DFT results

Formula, Symmetry, Functional, Result
Na3MnF6, P21/c, r2SCAN+U, mean Bader charge (Na) 0.91 e; mean Bader charge (Mn) 2.04 e; mean Bader charge (F) -0.79 e
ZrTiAu6, C2/m, r2SCAN, mean Bader charge (Zr) 1.88 e; mean Bader charge (Ti) 1.57 e; mean Bader charge (Au) -0.57 e
F₇RbTl₂Zn₂, No. 139, r2SCAN, mean Bader charge (Rb) 0.90 e; mean Bader charge (Tl) 0.87 e; mean Bader charge (Zn) 1.51 e; mean Bader charge (F) -0.81 e
BGa₃Ta₅, No. 193, r2SCAN, mean Bader charge (Ta) 0.92 e; mean Bader charge (Ga) -1.01 e; mean Bader charge (B) -1.56 e
Au₂Ca₂Ga₃, No. 12, r2SCAN, mean Bader charge (Ca) 1.39 e; mean Bader charge (Au) -1.27 e; mean Bader charge (Ga) -0.08 e
C10H8Cl2N2O2, Cc, r2SCAN+rVV10, mean Bader charge (C) 0.40 e; mean Bader charge (H) 0.21 e; mean Bader charge (O) -1.24 e; mean Bader charge (N) -1.32 e; mean Bader charge (Cl) -0.26 e
SiTa₂Ti, No. 63, r2SCAN, mean Bader charge (Ti) 1.21 e; mean Bader charge (Ta) 0.21 e; mean Bader charge (Si) -1.64 e
Al₃NiY₂, No. 194, r2SCAN, mean Bader charge (Y) 1.42 e; mean Bader charge (Ni) -1.67 e; mean Bader charge (Al) -0.39 e